First-principles data

GGA-PBEsol predicts that ZrO2 (polar orthorhombic Pca2₁) doped with Ga on 6.25% of the cation sublattice and charge-balanced by vacancies on 1.56% of O sites (film constrained in plane to the (001) net of the polar phase, biaxially strained by 0%, own lowest-energy orientation, alloy modeled by one Zr30Ga2O63 SQS) (remark: not checked against measurements) has a shortest axis of the pseudocubic unit cell of 5.041 Å, an intermediate pseudocubic lattice parameter of 5.067 Å and a longest pseudocubic lattice parameter of 5.247 Å.

r2SCAN meta-GGA predicts that the antipolar Pbca phase of ZrO2 with La and V substituted on 6.25% and 6.25% of the cation sites, respectively (fully relaxed, single Zr28La2V2O64 SQS) (remark: not checked against measurements) has a shortest axis of the pseudocubic unit cell of 5.074 Å, an intermediate pseudocubic lattice parameter of 5.128 Å and a longest pseudocubic lattice parameter of 5.294 Å.

r2SCAN meta-GGA predicts that Zn-doped antipolar orthorhombic Pbca ZrO2 with 3.12% Zn on the cation sites and 1.56% charge-compensating O vacancies on the O sites (film constrained in plane to the (001) net of the polar phase, biaxially strained by -2%, own lowest-energy orientation, alloy modeled by one Zr31ZnO63 SQS) (remark: not checked against measurements) has a shortest axis of the pseudocubic unit cell of 4.968 Å, an intermediate pseudocubic lattice parameter of 5.174 Å and a longest pseudocubic lattice parameter of 5.271 Å.

DFT-LDA gives potassium-doped tetragonal HfO2 (space group P42/nmc) with K on 6.25% of its cation sites and compensating vacancies on 4.69% of its O sites (fully relaxed, single Hf30K2O61 SQS) (remark: not checked against measurements; the tetragonal cell is distorted, and is tetragonal only on average) a shortest axis of the pseudocubic unit cell of 5.046 Å, an intermediate pseudocubic lattice parameter of 5.053 Å and a longest pseudocubic lattice parameter of 5.090 Å.

r2SCAN meta-GGA gives tetragonal (P42/nmc) HfO2 with Sc on 12.5% of the cation sites and W on 6.25% of the cation sites (stress-free, one quasi-random Hf26Sc4W2O64 cell) (remark: not checked against measurements; the tetragonal cell is distorted, and is tetragonal only on average) a shortest axis of the pseudocubic unit cell of 5.051 Å, an intermediate pseudocubic lattice parameter of 5.080 Å and a longest pseudocubic lattice parameter of 5.226 Å.

r2SCAN meta-GGA predicts that Y,Cl-codoped monoclinic Hf0.5Zr0.5O2 (P21/c) with Y on 6.25% of cation sites and Cl on 3.12% of anion sites (fully relaxed, single Hf15Zr15Y2O62Cl2 SQS) (remark: not checked against measurements) has a shortest axis of the pseudocubic unit cell of 5.163 Å, an intermediate pseudocubic lattice parameter of 5.279 Å and a longest pseudocubic lattice parameter of 5.294 Å.

r²SCAN+rVV10 predicts that the P42/nmc tetragonal polymorph of HfO2 with 1.56% of the anion sites substituted by N and 1.56% by H (Hf32O62NH cell at its equilibrium lattice parameters) (remark: not checked against measurements) has a shortest axis of the pseudocubic unit cell of 5.047 Å, an intermediate pseudocubic lattice parameter of 5.047 Å and a longest pseudocubic lattice parameter of 5.167 Å.

r2SCAN meta-GGA predicts that ZrO2 (polar orthorhombic Pca2₁) doped with Be on 3.12% of the cation sublattice and charge-balanced by vacancies on 1.56% of O sites (film constrained in plane to the (001) net of the polar phase, biaxially strained by +2%, own lowest-energy orientation, alloy modeled by one Zr31BeO63 SQS) (remark: not checked against measurements) has a shortest axis of the pseudocubic unit cell of 5.026 Å, an intermediate pseudocubic lattice parameter of 5.191 Å and a longest pseudocubic lattice parameter of 5.391 Å.

GGA-PBEsol predicts that P42/nmc tetragonal Hf0.5Zr0.5O2 containing 12.5% aluminum and 6.25% molybdenum on the metal sites (fully relaxed, single Hf13Zr13Al4Mo2O64 SQS) (remark: not checked against measurements; the tetragonal cell is distorted, and is tetragonal only on average) has a shortest axis of the pseudocubic unit cell of 5.019 Å, an intermediate pseudocubic lattice parameter of 5.033 Å and a longest pseudocubic lattice parameter of 5.204 Å.

r2SCAN meta-GGA predicts that Cr-doped orthorhombic Pbcn HfO2 with 12.5% of cation sites doped and charge-compensating O vacancies on 3.12% of O sites (fully relaxed, single Hf28Cr4O62 SQS) (remark: not checked against measurements) has a shortest axis of the pseudocubic unit cell of 4.892 Å, an intermediate pseudocubic lattice parameter of 5.198 Å and a longest pseudocubic lattice parameter of 5.664 Å.

GGA-PBEsol gives Sr-doped antipolar orthorhombic Pbca Hf0.5Zr0.5O2 with 6.25% Sr on the cation sites and 3.12% charge-compensating O vacancies on the O sites (film constrained in plane to the (001) net of the polar phase, biaxially strained by 0%, own lowest-energy orientation, alloy modeled by one Hf15Zr15Sr2O62 SQS) (remark: not checked against measurements) a shortest axis of the pseudocubic unit cell of 5.040 Å, an intermediate pseudocubic lattice parameter of 5.097 Å and a longest pseudocubic lattice parameter of 5.266 Å.

r²SCAN+rVV10 gives the antipolar Pbca phase of HfO2 with Al and Mo substituted on 6.25% and 3.12% of the cation sites, respectively (fully relaxed, single Hf29Al2MoO64 SQS) (remark: not checked against measurements) a shortest axis of the pseudocubic unit cell of 4.962 Å, an intermediate pseudocubic lattice parameter of 5.030 Å and a longest pseudocubic lattice parameter of 5.190 Å.